Computed values

Within r2SCAN meta-GGA, W in the Σ5 (001) twist grain boundary of FCC Rh (solute at the Rh site with the most free volume, 1 atom per 0.72 nm²) (remark: this method missed its lab check) is found to have a segregation energy from a substitutional site in bulk Rh (negative if bound) of 0.38 eV.